First-principles data

Task: estimate the r2SCAN result for monoclinic SrCa(O₂)₂ (C2/m, monoclinic).
Answer: calculated band gap Eg 3.55 eV

Task: estimate the Boltzmann equation in PET-OMat, on a structure that the potential relaxed and DFT didn't result for Li3Ni2SbO6 (C2/m) (temperature: 300).
Answer: direction-averaged lattice thermal conductivity at 300 K from the phonon BTE with a machine-learning interatomic potential 3.59 W/(m·K), lattice thermal conductivity along the most conductive direction at 300 K from the Boltzmann transport equation with a machine-learned potential 4.29 W/(m·K), lattice thermal conductivity along the least conductive direction at 300 K (BTE, machine-learned potential) 2.26 W/(m·K), κL anisotropy (max/min) at 300 K from the phonon BTE with an ML potential 1.90, direction-averaged LTC in the isotopically pure limit at 300 K (MLP-based phonon BTE) 3.61 W/(m·K) and avg. phonon linewidth/frequency (300 K, BTE, ML potential) 7.12 %